First-principles data

When SnZr2SrBa2O9 [P3m1] is calculated with PBE, the formation energy referenced to the P-3m1 phases of Ba2SrZr3O9 and Ba2SrSn3O9 is -19.59 meV per atom.